Q: What does r²SCAN give for Sr2Mn2NiSb4 in #99?
A: The net magnetic moment μ is 0.00 Bohr magnetons per atom.

Q: What does HSE06 give for CaAl2O4 in #15?
A: The calculated band gap E_g is 6.36 eV.

Q: What does r²SCAN give for Na2BeSi5O12 in #82?
A: The net magnetic moment μ is 0.00 Bohr magnetons per atom.

Q: What does r²SCAN+rVV10 give for MgZr(PO4)2·4H2O in #2?
A: The net magnetic moment μ is 0.00 Bohr magnetons per atom.